DFT results

r2SCAN-D4/SMD//B3LYP-D4 predicts that the aqueous cleavage of the Si-N bond of Si(NH2)F2-NH2 (a cluster model of silicon nitride) by water (helped by H3PO4) (3 further explicit waters, etchant at 1 mol/L, associative path) (remark: this method missed its lab check) has a Gibbs energy change from the separated reactants to the first intermediate (adduct) at 25 °C of -34.1 kJ mol⁻¹. PBE0-D3(BJ)/SMD//B3LYP-D4 gives the breaking of the Ga-As bond in a cluster model of GaAs, Ga(OH)2(H2O)-AsH2, on reaction with HF2⁻ in the aqueous phase (plus 3 explicit H2O, etchant conc. 1 M, route beginning with attachment of the incoming group to the metal) (remark: this method missed its lab check; includes the metal's uptake of water; the metal may hold too few waters) a G_rel of the 1st intermediate (intact bond, new metal-bound group other than H2O, T = 25 °C, referenced to separated reactants) of -23.4 kJ mol⁻¹ and a free energy of intermediate 2, with the bond unbroken and a new non-aqua ligand on the metal centre, relative to the isolated reactants at 25 °C of 22.0 kJ mol⁻¹.